{"formula": "GeO6Si2", "sg": "No. 21", "case": "ε_biax = -1% in the (001) plane", "xc": "rigid-ion Morse (force field)", "energy relative to the unstrained cell [meV/atom]": 1.223, "mean in-plane stress, positive in tension [GPa]": -1.323}
{"formula": "MnBi2Se2Te2", "sg": "R3m", "case": "+2% biaxial strain in the (0001) plane", "xc": "DFT-PBE", "calculated band gap [eV]": 0.41}
{"formula": "MnPt", "sg": "No. 123", "xc": "DFT-PBEsol", "remark": "not the ground state", "lattice constant a [Å]": 2.865, "lattice constant c [Å]": 3.520, "density [g/cm³]": 14.37, "mean distance to the nearest neighbour [Å]": 2.684, "shortest distance from Mn to its first shell of neighbours [Å]": 2.684, "longest distance from Mn to its first shell of neighbours [Å]": 2.865, "measured": "a = 2.83, c = 3.665 Å (L1_0, primitive tetragonal cell)"}
{"formula": "Ba2TiSnO6", "sg": "P4/mmm", "xc": "DFT-PBEsol", "calculated band gap [eV]": 1.82}
{"formula": "HfSi4W2Zr", "sg": "No. 6", "xc": "SevenNet-l3i5 (machine-learned potential)", "remark": "doubtful: it relaxed to a cell whose proportions differ from the given one's by over 8%", "bulk modulus [GPa]": 200}
{"formula": "Cr4FeMgO8", "sg": "No. 44", "xc": "PBE+U", "volume [Å³/atom]": 11.0}
{"formula": "Au3Pd3Sn2", "sg": "No. 6", "xc": "DFT-PBE", "density of states at the Fermi level [states/eV per atom]": 0.415}
{"formula": "ordered Cd0.5Zn0.5Te", "sg": "No. 115", "case": "ε_biax = -1% in the (001) plane", "xc": "revTPSS", "volume [Å³/atom]": 31.1}